DFT results

extra Fe atom in OSG (SiCOH) with a methyl group on every Si, net charge -1, mean of per-cell minimum-energy sites / DFT (r2SCAN) (remark: this method missed its lab check; the glass is a bond-switching model) / distance from Fe to its nearest atom: 1.63 Å
interstitial Fe atom in OSG (SiCOH) with two methyl groups per three Si atoms, net charge -1, mean of per-cell minimum-energy sites / DFT (r2SCAN) (remark: this method missed its lab check; the glass is a bond-switching model) / distance from Fe to its nearest atom: 1.74 Å